Simulation summary

formula, case, functional, max. bond angle Cl-Sn-O [°]
gaseous SnCl3(OEt), name: trichloro(ethoxo)tin, ωB97X-D3(BJ), 112